Simulation summary

Ta₂NiB₂ [Immm, #71]
functional: r2SCAN
bulk modulus: 289 GPa

Na4Sr2O(PO4)2 [I4/mmm]
functional: r2SCAN
energy of formation: -2.58 eV/atom

NbSb2 [C2/m]
functional: r2SCAN
energy of formation: -0.32 eV/atom

Li₄NbS₂Cl₃ [P6̄m2, #187]
functional: HSE06+D3
calculated least direct gap: 1.84 eV
density: 3.26 g/cm³
energy above competing phases: 24 meV/atom

Cs₂Hf₄O₉ [P2₁/m, #11]
functional: r2SCANh
volume: 17.9 Å³/atom

Th₂Ni₃Si₂ [Cmcm, #63]
functional: r2SCAN
energy of formation: -0.75 eV/atom

MgCdIn2 [C2/m]
functional: r2SCAN
net moment: 0.00 μB/atom

BiAuSe₂ [P3̄m1, #164]
functional: r2SCAN+rVV10
volume: 24.5 Å³/atom

VMoF₆ [P312, #149]
functional: r2SCAN+U
energy of formation: -2.98 eV/atom

Ni₉O₁₀ [P1̄, #2]
functional: r2SCAN+U
density: 6.39 g/cm³
energy above competing phases: 31 meV/atom

Hf₂Zr₂Cu [I4/mmm, #139], no spin
functional: PBE
energy of formation: -0.06 eV/atom

NaCaGaH₆ [F4̄3m, #216]
functional: r2SCAN
calculated band gap: 1.25 eV